Crystal  Symmetry  Case  Theory  Result  experimental value
LiPb3  Pm-3m, #221  -  DFT-r2SCAN  volume 28 Å³/atom  -
sodium fluoride  P42/m, #84  -  r2SCAN+rVV10  formation energy -2.9 eV/atom  NaF (Fm-3m): formation enthalpy = -571 kJ/mol (298 K)
Bi2ICl  C2/m  temperature: 600, bands: hse06  Boltzmann transport at a constant relaxation time (r2SCAN's bands fitted to HSE06's, with spin-orbit coupling)  Seebeck coefficient without doping at 600 K -13 μV/K  -
AgRhS2  P21/m, #11  -  DFT-r2SCAN  density 5.90 g/cm³; energy above competing phases -28 meV/atom; cohesive energy 4.02 eV/atom  -
KLa4Ti3NbO15(01-16) surface  P-3, #147  -  DFT-r2SCAN  surface energy 1.1 J/m2  -
K2TlTe6  I4/mmm, #139  -  r2SCAN+rVV10  formation energy -0.5 eV/atom  -
AgI2Br  Cmcm  -  vdW-DF3-opt2  net magnetic moment 0.0 μB/atom  -
Sr2Re2O3N3  R-3m, #166  -  DFT-r2SCAN  density 8.67 g/cm³; cohesive energy 5.80 eV/atom; states at Fermi level 0.21 per eV per atom  -
Tl4Al3Ge3O12Cl  P63  -  DFT-r2SCAN  formation energy -2.0 eV/atom  -
Ca2H2(CN2)  P-3m1, #164  -  r2SCAN+rVV10  static dielectric constant 8  -
Sr3Zn3Sb4  I-43d, #220  -  r2SCAN+rVV10  formation energy -0.8 eV/atom  -
LaNiP  P-6m2, #187  -  DFT-PBEsol  phonon-limited resistivity at 300 K 47 μΩ cm  -
SiO2  Pna21  -  DFT-HSE06  computed band gap 7.6 eV  SiO2 (quartz, P3121): band gap = 9.0 eV (approximate)
CuScSe2  P3m1, #156  -  DFT-r2SCAN  computed band gap 0.9 eV  -
magnesium tetrafluoroborate  P1, #1  -  r2SCAN+rVV10  volume 10 Å³/atom  -
YIrP  I41md, #109  -  DFT-r2SCAN  width of the hyperbolic range of photon energy 0.00 eV; chroma C* 4; lightness L* 75; redness a* -3; yellowness b* 2; least plasma energy over polarisations 2.98 eV  -